Simulation summary

We ran r2SCAN meta-GGA on the (0001) surface of Al3Th [No. 194] (Al3Th-terminated, with Al3Th beneath) and found that its tensile surface stress averaged over directions is 2.0 N/m.

When the (310) surface of cubic CsGeBr3 [No. 221] (terminated by a half layer of Br, with CsGeBr beneath) is calculated with r2SCAN+rVV10, the tensile surface stress averaged over directions is -0.1 N/m.

When the (10-12) surface of MgAu2Ga [P63/mmc] (ending in half a plane of Au over MgAu) is calculated with r2SCAN meta-GGA, the tensile surface stress averaged over directions is 0.2 N/m.

When the (11-20) surface of ordered Y2Mg0.5Zn0.5Ag [No. 166] (Y4MgAg2Zn-terminated, with Y4MgAg2Zn beneath) is calculated with r2SCAN meta-GGA, the tensile surface stress averaged over directions is 0.9 N/m.

We ran r2SCAN+rVV10 on the (111) surface of cubic GeTe [No. 225] (terminated by a half layer of Ge, with Te beneath) and found that its tensile surface stress averaged over directions is 0.1 N/m.

We ran r2SCAN meta-GGA on the (100) surface of Pd2Ca5 [No. 15] (Ca-terminated, with Pd beneath) and found that its tensile surface stress averaged over directions is 0.7 N/m.

When the (110) surface of In2Y6N [No. 225] (terminated by 2 Y, with Y2In2N beneath) is calculated with r2SCAN meta-GGA, the tensile surface stress averaged over directions is 1.0 N/m.

We ran r2SCAN meta-GGA on the (10-10) surface of Bi2RhZr6 [No. 189] (Zr-terminated, with Bi beneath) and found that its tensile surface stress averaged over directions is 0.4 N/m.

We ran r2SCAN meta-GGA on the (111) surface of YPd2Bi [Fm-3m] (ending in half a plane of Bi over Pd) and found that its tensile surface stress averaged over directions is 1.5 N/m.

When the (10-10) surface of NiTi3Hf3Sb2 [No. 189] (Hf-terminated, with Sb beneath) is calculated with r2SCAN meta-GGA, the tensile surface stress averaged over directions is 0.3 N/m.

We ran r2SCAN meta-GGA on the (210) surface of Gd2GeO5 [No. 62] (terminated by 3 O, with 2 O beneath) and found that its tensile surface stress averaged over directions is 2.1 N/m.

When the (010) surface of OsTm3 [No. 62] (Tm-terminated, with TmOs beneath) is calculated with r2SCAN meta-GGA, the tensile surface stress averaged over directions is 1.5 N/m.